Ta$_2$V$_2$Si$_4$Sb$_3$P (I4mm)
functional: DFT (PBEsol)
bulk modulus B$_0$: 152 GPa

HgSnS (Pmn21)
functional: DFT (r2SCAN)
bulk modulus B$_0$: 16 GPa

Ba$_3$SSe$_2$ (P$\bar{3}$m1)
functional: PET-MAD-S 1.6 (machine-learned potential)
bulk modulus B$_0$: 41 GPa

LuHfZr2 (Cmmm)
functional: PET-MAD-S 1.6 (machine-learned potential)
bulk modulus B$_0$: 70 GPa

KGeAs (R3m)
functional: PET-OMat-S (machine-learned potential)
bulk modulus B$_0$: 29 GPa

CsCdP (P4/nmm)
functional: DFT (PBEsol)
bulk modulus B$_0$: 23 GPa

K$_4$H$_2$O$_2$BrCl (Pm)
functional: SevenNet-l3i5 (machine-learned potential)
bulk modulus B$_0$: 14 GPa

WMo$_3$C$_4$ (P$\bar{6}$m2)
functional: DFT (PBEsol)
bulk modulus B$_0$: 382 GPa

YAgPb$_2$S$_4$ (P2/m)
functional: DFT (PBEsol)
bulk modulus B$_0$: 70 GPa

MgInP (P3m1)
functional: DFT (PBEsol)
bulk modulus B$_0$: 48 GPa

CdHg$_2$Zn$_2$Te$_5$ (R3m)
functional: DFT (PBEsol)
bulk modulus B$_0$: 44 GPa

SrCaSe$_4$ (P2/c)
functional: SevenNet-0 (machine-learned potential)
bulk modulus B$_0$: 34 GPa

CsRbAsBr$_5$ (Imm2)
functional: PET-OMat-S (machine-learned potential)
bulk modulus B$_0$: 8 GPa

HfV$_3$C$_2$N$_2$ (P3m1)
functional: DFT (PBEsol)
bulk modulus B$_0$: 288 GPa

In$_3$Ga$_2$As$_2$Sb$_3$ (R3m)
functional: SevenNet-0 (machine-learned potential)
bulk modulus B$_0$: 40 GPa

Rb$_2$ZnGeTe$_4$ (I$\bar{4}$2m)
functional: PBE0
bulk modulus B$_0$: 17 GPa